PBEsol predicts that Co₂NbSc(110) surface in P4/mmm (film thickness 8.6 Å) has a magnetization M of 0.03 μB/atom. r²SCAN predicts that CuIr₂Zr in P4/mmm has an a-axis length of 3.992 Å and a c-axis length of 3.772 Å. r²SCAN+SOC gives Ti3MoN2 in C2/m a N(E) within ~0.4 eV of EF of 0.552 states/eV per atom. PBEsol predicts that a thin film exposing the (010) face of Au₄HfSc (~9 Å thick ({100} of the parent tetragonal lattice)) has a WF of 4.16 eV. LDA predicts that BaCuPdSb₂(100) surface in P4/nmm (film thickness 7.0 Å) (remark: doubtful: it includes the strain energy of another functional's geometry) has a γ_surf of 0.92 J/m^2. HSE06 predicts that the (001) surface of TlIO4 in I41/a (12.6 Å film) has a calculated lowest direct bandgap of 3.903 eV. MACE-MPA-0 (machine-learned potential) predicts that the (001) surface of TiTa5W6 in Immm (13.6 Å film) has a γ_surf of 2.86 J/m^2. r²SCAN+SOC gives AgF₄Pd(001) surface in P2₁/c (film thickness 5.6 Å) (remark: doubtful: a missing or small moment may come from starting with too little spin, or none) a calculated Eg of 0.00 eV. r²SCAN gives a N dopant on an O site (NO) in infinite-layer CuO₂Sr in P4/mmm (site fraction 1/16) a ΔE_sub of 4.70 eV. HSEsol+SOC gives Bi₃S₆Sc(010) surface in P2₁/m (film thickness 7.7 Å) an electron affinity of 4.43 eV. HSE06 gives a thin film exposing the (0001) face of CoCu₂Ni₃ (slab thickness of about 12 Å) (remark: doubtful: the run may have ended in a false, metastable or unconverged electronic or spin state) a magnetization M of 0.72 μB/atom. r²SCAN gives Cs₂HgSnTe₄(100) surface in I-42m (film thickness 9.0 Å) a γ_surf of 0.18 J/m^2. HSE06 predicts that Mg₂Tl(10-10) surface in P-62m (film thickness 14.1 Å) has a calculated Eg of 0.00 eV. r²SCAN predicts that AgAuMgTi(110) surface in F-43m (film thickness 9.1 Å) has a ⟨dNN⟩ of 2.733 Å, a slab thickness between the outermost nuclei of 7.090 Å and a closest atom–atom distance of 2.677 Å. rev-vdW-DF2 gives Cl₃RbSn(010) surface in Amm2 (film thickness 7.6 Å) (remark: doubtful: it includes the strain energy of another functional's geometry) a γ_surf of 0.08 J/m^2. LDA gives HfSb₂Sr(11-20) surface in R-3m (film thickness 8.4 Å) an ionization potential (IP) of 3.95 eV.